Formula & Symmetry & Functional & Orbital magnetic moment of the most magnetic atom (r2SCAN) [μ_B] \\
\hline
Fe18C5 & P312 & r2SCAN with spin-orbit coupling in second variation & 0.063 \\
Fe2GaAl & Pmmm & r2SCAN with spin-orbit coupling in second variation & 0.055 \\
Fe$_4$Re & Fmmm, orthorhombic & r2SCAN with spin-orbit coupling in second variation & 0.046 \\
YFeOs & P4122 & r2SCAN with spin-orbit coupling in second variation & 0.080 \\
CFe$_6$ & P$\bar{3}$m1, trigonal & r2SCAN with spin-orbit coupling in second variation & 0.059 \\